{"formula": "GeSi2O6", "sg": "C2", "case": "uniaxial strain ε = -1% along [001]", "xc": "PBEsol", "mean atomic volume [A^3/atom]": 13.0}
{"formula": "1T-hafnium(IV) selenide", "xc": "PBE+D3(BJ)", "mean atomic volume [A^3/atom]": 24.2}